An O atom (bonded to 2 In and 2 Zn; 2.55 Å from the defect) at an O vacancy holding one H (charge +1; as H on metal; the missing O was bonded to 2 In and 1 Ga; nearest metals Ga at 1.7 Å, In at 2.0 Å, In at 2.4 Å, Ga at 3.3 Å and Zn at 3.8 Å) in amorphous InGaZnO4 of low density (4.75 g/cm³) was studied in r2SCAN (remark: not checked against measurements; a learned potential made the glass; without the cell's charged background, about 0.2 eV higher per unit of positive charge; with the core hole its sign may differ), where its initial-state oxygen 1s core-electron binding energy minus its mean value in the film without defects equals 0.34 eV and its initial-state oxygen 1s core-electron binding energy minus that of the same atom without the defect equals 0.64 eV.